Computed values

When antisite In on the P sublattice (In_P) in cubic InP (No. 216) (charge -2) is calculated with DFT-r2SCAN, the Bader charge of In (one atom 0.0 Å from the defect's centre) is -0.15 e, the Bader charge of In (mean over 4 atoms 2.6 Å from the defect's centre) is 0.54 e, the Bader charge of P (mean over 3 atoms 4.2 Å from the defect's centre) is -0.83 e and the Bader charge of P (mean over 8 atoms 4.3 Å from the defect's centre) is -0.83 e.